Calculated properties

4H-SiC, pair made of a vanadium substitutional on Si and a Cl substitutional on C, on the quasi-cubic site of C and the quasi-cubic site of Si, net spin 2 μB at charge +2 and 3 μB at charge +1 by HISS (remark: the spin is unsure; such barriers missed their lab check, and real ones can be far lower) => Marcus barrier for hole capture in charge state +1 1.67 eV